the reaction TiH(CH3)Cl2* + H* → Ti(CH3)Cl2* + H2* on Al-terminated γ-TiAl(110); rev-vdW-DF2 (remark: the saddle is only one stage's, and another may be higher; DFT didn't follow the whole path); length of the breaking Ti-H bond in the transition state 1.82 Å; hydrogen–hydrogen distance in the transition state (bond being made) 1.31 Å; ν‡ (magnitude of the imaginary frequency, fixed slab) 452 cm⁻¹; net QTAIM charge on the adsorbate in the transition state -1.74 e; zero-point energy correction to the forward activation energy -0.07 eV